Computed values

[PET-OMat-S (machine-learned potential)] Na₂GeBr₂Cl₂ (space group No. 65) (remark: doubtful: the cell and its end members may not have kept one structure): E_mix (ref. Na₂GeBr₄ and Na₂GeCl₄, both Cmmm) = -9.135 meV atom⁻¹